Ni2VSe3 (No. 11) | HSE | calculated bandgap energy 0.00 eV
Sc5Mg2Hf (No. 139) | r²SCAN | Bader volume averaged over Sc sites 17.2 Å^3 | Bader volume averaged over Mg sites 27.4 Å^3 | Bader volume averaged over Hf sites 49.4 Å^3
ZnTe (Pmmn) | r2SCAN+rVV10 shifted to the HSE06 gap | refractive index na at 589 nm 3.01 | refractive index n along [010] at λ = 589 nm 3.15 | n (E ∥ c, λ = 589 nm) 2.95; vs experiment: ZnTe (cubic, point group -43m, F-43m): refractive index 3.06 (single crystal, at 589 nm); ZnTe (zincblende, F-43m): refractive index 2.8 (at 1030 nm)
C13H11ClN2O2 (P-1) | r2SCAN + spin-orbit coupling | valence-band spin-splitting energy 0.00 meV | linear spin-splitting coefficient for holes 0.00 eV Å | conduction-electron spin splitting 0.00 meV | spin-splitting strength α in the conduction band 0.00 eV Å
NaYNiWO6 (No. 4) | r2SCAN+U | hole effective mass at 5° from the normal to the ab plane 3.0 m0 | effective mass of holes in the b direction 8.7 m0 | hole mass 5° off the a-axis 13 m0
Y3FeIn2Al3 (No. 189) | r²SCAN | Vzz at the Y nucleus -4.81 ×10²¹ V/m² | electric field gradient asymmetry η at the yttrium nucleus 0.42 | Vzz at the Fe nucleus -1.70 ×10²¹ V/m² | electric field gradient asymmetry η at the iron nucleus 0.60 | Vzz at the In nucleus -13.2 ×10²¹ V/m² | electric field gradient asymmetry η at the indium nucleus 0.07
BaYPdSe3 (No. 11) | r2SCAN+rVV10 | hyperbolic bandwidth 0.35 eV | interband ε2 averaged over 800–2500 nm 2.6
Y2Co3Ru (R-3m), 99Ru Mössbauer spectrum | r²SCAN | Ru isomer shift relative to Ru metal 0.14 mm/s | Mössbauer quadrupole coupling of ruthenium -0.28 mm/s | Vzz at the Ru nucleus -3.65 ×10²¹ V/m² | electric field gradient asymmetry η at the ruthenium nucleus 0.00
Ba5Hf2N6 (No. 2) | r2SCAN shifted to the HSE06 gap | calculated offset of the absorption onset above the band gap 0.28 eV | photon energy hν at the 10 per micron onset of direct absorption 3.11 eV | direct absorption coefficient at 589 nm 0.00 per μm | theoretical maximum power conversion efficiency of a 0.5 μm thick solar cell from direct absorption 8.7 %
CoIr5 (No. 65) | r²SCAN | intraband plasma frequency 4.60 eV | root-mean-square Fermi velocity 3.76 ×10⁵ m/s | product of electrical resistivity ρ and carrier mean free path λ 9.50 ×10⁻¹⁶ Ω m² | ωp,min 4.37 eV | ħω_p (max) 4.84 eV | resistivity–mean free path product along the best axis 8.82 ×10⁻¹⁶ Ω m²
Zr8Cu3Zn (No. 123) | r²SCAN | intraband plasma frequency 3.41 eV | root-mean-square Fermi velocity 3.58 ×10⁵ m/s | product of electrical resistivity ρ and carrier mean free path λ 16.3 ×10⁻¹⁶ Ω m² | ωp,min 2.70 eV | ħω_p (max) 3.72 eV | resistivity–mean free path product along the best axis 13.3 ×10⁻¹⁶ Ω m²
Ba2Zn7In (No. 115) | r²SCAN | ε2 at 3 eV excluding the intraband (Drude) term 9.2 | ε2 at 5 eV excluding the intraband (Drude) term 4.1